{"compound": "lone gold (Au) atom on free-standing monolayer hexagonal BN with a single B vacancy whose 3 surrounding atoms are O-substituted", "method": "RPBE on r²SCAN+rVV10 geometries", "remark": "not checked against measurements", "out-of-plane migration barrier through the layer from the landing site [eV]": 3.43}
{"compound": "wurtzite GaN with Zn on 16.7% of the cation sites and Si on 16.7% of the cation sites", "system": "(0001) film at 0% biaxial strain, one quasi-random Ga32Zn8Si8N48 cell, single domain", "method": "r²SCAN+rVV10", "remark": "this method missed its lab check", "out-of-plane d33,f of a substrate-clamped film [pm/V]": 1.88}
{"compound": "one N atom replacing one O atom in amorphous In-Ga-Zn oxide (In:Ga:Zn atomic ratio 1:4:1)", "system": "at an O site with original bond lengths of 1.81 and 1.91 Å (Ga–O) and 2.12 Å (In–O)", "method": "HISS", "remark": "a learned potential made the glass; not checked against measurements, and a related check on crystals missed; one site in one model", "(−/+) CTL below the CBM [eV]": 1.51, "(−/+) CTL above the VBM [eV]": 2.19}
{"compound": "alpha-quartz SiO2", "space_group": "P3221, trigonal", "system": "F dopant on an O site paired with H in an interstitial position, charge +1, spin 1/2, about C1 symmetry, nucleus: Si with 3 O at 1.57 to 1.59 Å and 1 F at 1.79 Å, 1.98 Å from the atom with the most spin", "method": "HSE", "remark": "this charge is never the stable one", "∫(ρ↑ − ρ↓) dV over the atom's Voronoi cell [electrons]": 0.014, "PAW-sphere s spin population of the atom [electrons]": -0.002, "net p-electron spin within the atom's projector augmented-wave sphere [electrons]": 0.001, "d-orbital spin population in the atom's PAW sphere [electrons]": 0.010}
{"compound": "formation of Al(CH3CH(CH2)CH3)3* and F* from Al(CH3CH(CH2)CH3)3F* on the Al3Ti(110) slab terminated by Al atoms", "method": "rev-vdW-DF2", "remark": "this method missed its lab check; only an estimate, as no saddle converged", "barrier height from the adsorbed reactant to the transition state [eV]": 0.79}
{"compound": "cleavage of SiCl3CH2CHCH2* into CH2CHCH2* and SiCl3* on δ-Ni2Si(100) terminated by Ni (axis convention b < a < c)", "method": "harmonic transition-state theory on r²SCAN+rVV10//rev-vdW-DF2", "remark": "the same calculation in rev-vdW-DF2 missed its lab check on barriers", "log₁₀ of the forward rate constant kf (s⁻¹) at 200 °C": -4.2, "log₁₀ of the forward rate constant kf (s⁻¹) at 300 °C": -1.1, "log₁₀ of the forward rate constant kf (s⁻¹) at 400 °C": 1.1, "base-10 logarithm of the per-site reverse rate constant in s⁻¹ at 300 °C and unit coverages": -8.3, "log10 of the probability of reaction per surface impingement from the gas at 300 °C": -2.8}
{"compound": "reaction Ti(N(CH3)2)4(g) + 2 SiH3N(CH3)2(g) → TiSi2(s) + 6 CH3NCH2(g) + 6 H2(g)", "method": "rev-vdW-DF2", "remark": "this method missed its lab check, putting depositions too far uphill", "ΔEel for the reaction [eV]": 7.51, "ΔrG at 200 °C, pi = 1 bar for every gas [eV]": 0.73, "ΔrG at 300 °C, pi = 1 bar for every gas [eV]": -0.45, "ΔrG at 400 °C, pi = 1 bar for every gas [eV]": -1.64}
{"compound": "m-HfO2(-111), clean surface", "system": "top Hf atom (originally bonded to 6 O) carrying 4 hfac (the surface has 4 H on its O atoms), 1.31 nm² supercell", "method": "r²SCAN+rVV10", "remark": "a state may be metastable; crowded by its periodic images", "Hf Bader charge [e]": 2.76, "Q_Bader(ligands, total) [e]": -3.19, "outward displacement of the Hf atom [Å]": 2.28, "shortest hafnium–surface bond length [Å]": 1.92, "number of bonds still linking the Hf atom to the surface": 2}
{"compound": "amorphous Ga2O3", "system": "Ga atom (bonded to 4 O; 3.94 Å from the defect) at interstitial H (charge -1; as H on metal; nearest metals Ga at 1.6 Å, Ga at 1.7 Å, Ga at 2.5 Å, Ga at 2.6 Å and Ga at 3.2 Å)", "method": "r²SCAN", "remark": "not checked against measurements; a learned potential made the glass; usually not the lowest form at this charge; without the cell's charged background, about 0.2 eV higher per unit of positive charge; with the core hole its sign may differ", "Ga 1s BE shift (initial state only) vs. mean Ga BE of the defect-free film [eV]": -0.36, "change in the atom's initial-state Ga 1s binding energy on introducing the defect [eV]": -0.40}
{"compound": "Ruddlesden-Popper phase Ca3Zr2O7", "system": "(001) film at +2% biaxial strain, space group Cmc21, the ideal Ruddlesden-Popper cell's axes a ≤ b, single domain at 0 K and fixed strain", "method": "DFT-LDA", "remark": "not checked against measurements", "effective out-of-plane k value over ±1 MV/cm": 20.7, "out-of-plane polarization change ΔP⊥ under an applied field of 1 MV/cm [μC cm⁻²]": 1.75, "dielectric energy storage density under a field of 1 MV/cm perpendicular to the film [J/cm³]": 0.87}
{"compound": "cation-codoped polar orthorhombic HfO2 containing Al (3.12% of cation sites) and V (3.12% of cation sites)", "system": "cell and ions relaxed to zero stress, single Hf30AlVO64 SQS cell, single-domain state, 1 along the long axis, 3 along P measured from the fluorite phase", "method": "HSE", "remark": "not checked against measurements", "e33 [C/m2]": -1.63, "e31 [C/m2]": -2.96, "e32 [C/m2]": -1.60, "e15 [C/m2]": -0.67, "e24 [C/m2]": 0.67}
{"compound": "cubic MgO", "space_group": "Fm-3m, cubic", "system": "P dopant on an O site, total magnetic moment 1 μB for q = +2 and 2 μB for q = +1", "method": "HISS", "remark": "one charge is never the lowest (negative U); this method missed its lab check", "(+/2+) CTL above the VBM [eV]": 2.35, "(+/2+) CTL below the CBM [eV]": 5.46}
{"compound": "aqueous equilibrium [Ge(OH)5]⁻ + H3PO4 ⇌ [Ge(HPO4)(OH)3]⁻ + 2 H2O", "system": "ligand, in any protonation state: phosphate", "method": "LC-ωPBE-D3(BJ)/SMD//B3LYP-D4 with no outer waters", "remark": "not checked against measurements, and ωB97M-V/SMD's mean absolute error on binding constants is 8.1 log units", "log K value for the reaction at 25 °C": 12.3}
{"compound": "reaction Ni(tmeda)Cl2(g) + 5/2 SiH4(g) → NiSi2(s) + tmeda(g) + 1/2 SiCl4(g) + 5 H2(g)", "system": "tmeda: tetramethylethylenediamine", "method": "RPBE//rev-vdW-DF2", "remark": "this method missed its lab check, putting depositions too far uphill", "ΔEel for the reaction [eV]": -2.01, "ΔrG at 200 °C, pi = 1 bar for every gas [eV]": -3.90, "ΔrG at 300 °C, pi = 1 bar for every gas [eV]": -4.25, "ΔrG at 400 °C, pi = 1 bar for every gas [eV]": -4.60}
{"compound": "gas-phase DEA reaction WF3Cl3 + e⁻ → WF2Cl3⁻ + F", "method": "B2GP-PLYP-D3(BJ)//ωB97X-D3(BJ)", "remark": "not checked against measurements", "0 K thermochemical limit for the reaction [eV]": 1.19}
{"compound": "gas-phase ion-pair formation e⁻ + HNEtMe → NEtMe⁺ (rearranged) + H⁻ + e⁻", "system": "parent molecule: ethylmethylamine", "method": "PBE0-D3(BJ)//ωB97X-D3(BJ)", "remark": "not checked against measurements", "0 K thermochemical limit for the reaction [eV]": 8.46}